First-principles data

formula & symmetry & system & theory & remark & result \\
\hline
4-atom Ir cluster on TiN(111), with a full layer of O in the places of the next N, and H on one O in three & - & unreacted on the surface & GGA-PBEsol & the same calculation in r2SCAN+rVV10 missed its lab check; a larger cell may hold a lower, longer shape; rests on an intact structure that is metastable against reacting with the surface; an idealized termination; the flat form isn't level & energy of the heaped or upright form less the flat-lying form -0.92 eV \\
gas-phase dissociative electron attachment e⁻ + GaMe2(acac) → GaMe2 + acac⁻ & - & acac: acetylacetonato & B2GP-PLYP-D3(BJ)//ωB97X-D3(BJ) & not checked against measurements & 0 K thermochemical threshold energy 2.05 eV \\
polar orthorhombic (Pca21) Hf$_{0.5}$Zr$_{0.5}$O$_2$ with Gd on 6.25% of the cation sites and Ta on 6.25% of the cation sites & - & fully relaxed, one Hf$_{14}$Zr$_{14}$Gd$_2$Ta$_2$O$_{64}$ SQS, lowest unconstrained polarization switching pathway found for 32 f.u. & DFT-LDA & not checked against measurements; its saddle is one of uniform reversal & ferroelectric switching barrier 39.9 meV per formula unit \\
monoclinic (P21/c) ZrO2 with Si on 6.25% of the cation sites & - & clamped to the polar phase's (001) plane at 0% biaxial strain, in its own lowest orientation, one quasi-random Zr30Si2O64 cell & GGA-PBEsol & not checked against measurements & smallest of the three pseudocubic lattice parameters 5.038 Å; middle pseudocubic lattice parameter 5.290 Å; longest pseudocubic lattice constant 5.362 Å \\
β-Si$_3$N$_4$(0001) with 6.0 OH/nm² and 6.0 NH/nm² & - & reaction N-H* + Hf(NMe2)4 → N-Hf(NMe2)3* + HNMe2 (Hf(NMe2)4 = tetrakis(dimethylamido)hafnium), supercell area of 1.50 nm² & rev-vdW-DF2//r2SCAN+rVV10 & r2SCAN+rVV10 missed its lab check on barriers; from a constrained structure, not a true saddle; the slab has a lower form & barrier height measured from the adsorbed state 0.71 eV; E$_{TS}$ − E(separated reactants) -0.16 eV \\
a-InGaZnO$_4$ at a low density of 4.75 g/cm³ & - & In atom (neighbours O at 2.07, 2.08, 2.10, 2.17 and 2.24 Å; nearest metal Ga at 2.92 Å; 2.35 Å from the defect) at an O vacancy (charge +1; the missing O was bonded to 3 In; nearest metals In at 2.0 Å, In at 2.2 Å, In at 2.3 Å, Ga at 3.3 Å and Ga at 3.7 Å) & LAK on r2SCAN geometries & not checked against measurements; a learned potential made the glass; the isotropic part lacks core polarization; this form is never the stable one in HSE06 & A$_{iso}$(¹¹⁵In) 213 MHz; A$_{min}$(¹¹⁵In) (hyperfine principal value of smallest magnitude) 204 MHz; ¹¹⁵In hyperfine interaction along the principal axis of second-strongest coupling 205 MHz; ¹¹⁵In A-tensor principal value (largest by absolute value) 230 MHz \\
Ru(PF$_2$)(PF$_3$)* fragmentation step giving Ru(PF$_2$)* + PF$_3$* on an Ru(0001) slab & - & - & harmonic transition-state theory on rev-vdW-DF2 & this method missed its lab check on barriers & log10 of the forward rate coefficient in s⁻¹ at 200 °C 10.0; log10 of the forward rate coefficient in s⁻¹ at 300 °C 10.5; log10 of the forward rate coefficient in s⁻¹ at 400 °C 10.9; log10 k$_b$ (s⁻¹ per site, unit coverages) at 300 °C 10.2 \\
wurtzite aluminium nitride & - & $\mathrm{Mg_{Al}}$–$\mathrm{V_{N}}$ pair, most stable geometry for each charge state & r²SCAN & not checked against measurements & lowest principal value of the elastic dipole tensor for q = +1, E$_F$ = E$_{VBM}$ (positive = expansive) 6.0 eV; middle eigenvalue of the elastic dipole tensor, charge state +1, E$_F$ at the valence band maximum (positive for lattice expansion) 7.0 eV; largest principal value of the elastic dipole tensor in charge state +1 with the Fermi level at the VBM (positive for lattice expansion) 12.8 eV \\
zinc blende Si$_{0.5}$Ge$_{0.5}$ & No. 216 & $\mathrm{V_{Ge}}$–$\mathrm{V_{Si}}$ pair, an ordered alloy, charge +1, spin 1/2, about Cs symmetry, nucleus: Si with 4 Ge at 2.39 to 2.43 Å, 3.92 Å from the atom with the most spin, mean of 2 alike & HSE & - & ∫(ρ↑ − ρ↓) dV over the atom's Voronoi cell 0.007 electrons; s-orbital spin population in the atom's PAW sphere 0.001 electrons; N$_p$↑ − N$_p$↓ in the atom's PAW sphere 0.002 electrons \\
the reaction OSiO* → SiO* + O* on Mo(110) & - & - & r2SCAN+rVV10//rev-vdW-DF2 & not checked against measurements & ΔE$_r$ (each adsorbed species calculated separately) -0.64 eV \\
electron-induced heterolytic cleavage AcOH → OAc⁺ + H⁻ with isomerization of the cation in the gas phase & - & parent molecule: acetic acid & PBE0-D3(BJ)//ωB97X-D3(BJ) & not checked against measurements & 0 K thermochemical threshold energy 11.71 eV \\
α-PbO$_2$-structured TiO$_2$ with 2 Al replacing Ti and 1 vacant O site for every 12 formula units & - & relaxed to zero stress, lowest-energy configuration sampled & GGA-PBEsol & the same calculation in r2SCAN+rVV10 missed its lab check; these methods wrongly put other TiO2 phases below rutile; the α-PbO2-type cell's phonons weren't tested & energy relative to rutile -3.1 meV per formula unit \\
first transition state in the aqueous oxidation of the Si-H bond of SiH(SiH3)2-H (a cluster model of silicon) by HO2⁻ & - & 1 further explicit water, etchant at 1 mol/L, multistep oxidation; at this point: Si-O forms & B3LYP-D4/C-PCM & - & length of the Si–H bond to the leaving group 1.529 Å; magnitude of the imaginary wavenumber 79 cm^-1; Si···O distance for the bond being formed 2.282 Å; ∠(forming bond, bond to LG) 178 degrees \\
reaction 50/3 CuAl2(s) + [Cu(Me-amd)]2(g) → 8/3 Al4C3(s) + 56/3 CuAl(s) + 4 AlN(s) + 9 H2(g) & - & Me-amd: N,N'-dimethylacetamidinate & r2SCAN+rVV10//rev-vdW-DF2 & this method missed its lab check, putting depositions too far uphill & E$_{elec}$(products) − E$_{elec}$(reactants) -17.41 eV; reaction free energy at 200 °C with each gas at 1 bar -22.47 eV; reaction free energy at 300 °C with each gas at 1 bar -23.08 eV; reaction free energy at 400 °C with each gas at 1 bar -23.70 eV \\
F_O at the 180° (100) domain wall in tetragonal PbTiO$_3$ & - & a, b lattice-matched to SrTiO$_3$, defect charge +1 e, position (0.5, 0.5, 0) in fractions of the non-polar parent unit cell, 1 defect/65 Å² of domain wall, wall constrained to stay flat while moving & r2SCAN+rVV10 & not checked against measurements; uncorrected for its images' field, which can attract the wall & energy barrier for the domain wall to step through the defect in the easier direction 0.159 eV; E$_a$ for the wall step through the defect, harder direction 0.160 eV; overall barrier to wall passage through the defect, lower-barrier direction 0.477 eV; ΔE$_{barrier}$ for the DW to pass the defect, overall, harder direction 0.478 eV \\
the reaction Cu(iPr-amd)* → Cu(CH3CH(CH2)NC(CH3)NCH(CH3)CH3)* + H* on Al-terminated θ-CuAl2(001) precovered with 3.8 CH3 per nm² & - & 1.83 nm² cell, iPr-amd: N,N'-diisopropylacetamidinate & r2SCAN+rVV10//rev-vdW-DF2 & the same calculation in rev-vdW-DF2 missed its lab check on clean surfaces' barriers; the surface itself rearranges; the layer rearranges into a lower form than its reference; the search may have missed a lower arrangement of the layer & forward activation barrier from the adsorbed reactant 1.88 eV \\